Q: What does PBEsol on HSE06 geometries give for an O vacancy (charge 0; 0.1 Å into the amorphous GeO2 from the interface; nearest its centre are Ge at 1.4 Å, Ge at 1.5 Å and O at 2.2 Å) in a stack of GeO2 on Ge(001) (remark: atoms' shifts narrowly missed their lab check; one small model of the interface)?
A: The defect-induced initial-state Ge 2p CLS of a single atom at 4.3 Å from the centre of the defect is -0.03 eV, the defect-induced Ge 2p core-level binding energy shift (initial-state approximation, single atom at 4.4 Å from the defect centre, lower-valued of 2 groups there) is -0.12 eV and the initial-state Ge 2p BE shift due to the defect for the atom with the higher of 2 distinct values 4.4 Å from its center is -0.06 eV.